[MS-B86bl] TeSeO4 [C2221] (remark: doubtful: the cell and its end members may not have kept one structure): alloy formation enthalpy from the P41212 parent compounds TeO2 and SeO2 = 16.30 meV per atom